Computed values

formula, symmetry, method, result
monoclinic NiSO4·H2O, C2/c, r2SCAN+U shifted to the HSE06 gap, absorption threshold for vertical transitions at α = 1 μm⁻¹ 5.82 eV; theoretical absorption onset energy minus bandgap 0.16 eV; absorption threshold for vertical transitions at α = 10 μm⁻¹ 6.44 eV; direct contribution to the absorption coefficient at 589 nm 0.00 per μm; limiting efficiency of a 0.5-micrometre-thick solar cell based on the direct absorption spectrum 0.0 %
tetragonal CaNiO3, I4/mcm, r2SCAN+U, magnetization M 0.0 Bohr magnetons per atom